First-principles data

r²SCAN+rVV10 gives TiO(NO3)2 in I-4 a density of 2.01 g/cm³, an energy above competing phases of 58 meV/atom and a cohesive energy of 4.58 eV/atom.
r²SCAN+U predicts that Cu4Fe2O5 in C2 has a volume of 14 Å³ per atom.
DFT (r2SCAN) gives Th14Hf7TiO44 in P1 a net magnetic moment of 0.0 μB per atom.
DFT (r2SCAN) gives Sr4Nb3O10 in I4/mmm a net magnetic moment of 0.0 μB per atom.
DFT (r2SCAN) gives AlHf2O3 in Pmma a net magnetic moment of 0.0 μB per atom.
hybrid DFT (HSE06) predicts that Cs8CrO5(N3)3F in P1 has a calculated least direct gap of 1.69 eV and a calculated band gap with spin-orbit coupling of 1.67 eV.
r²SCAN+rVV10 gives Ni5S8 in R-3m a net magnetic moment of 0.0 μB per atom.
DFT (r2SCAN) predicts that Ba2NiAlN3 in P2_1/c has a formation energy of -0.9 eV per atom.
DFT (r2SCAN) predicts that the (001) surface plane of MnGa in I4_1/amd has a surface energy of 1.2 J/m².
In experiments on CaSiO3 (phase not stated), the formation enthalpy is -1584 kJ/mol, or -3.283 eV/atom (298 K). DFT (r2SCAN) gives cubic CaSiO3 perovskite in Pm-3m a formation energy of -3.1 eV per atom.
DFT (r2SCAN) predicts that ZnScN in I4/mmm has a net magnetic moment of 0.0 μB per atom.
r²SCAN+rVV10 gives AgCuSF6 in P1 a volume of 14 Å³ per atom.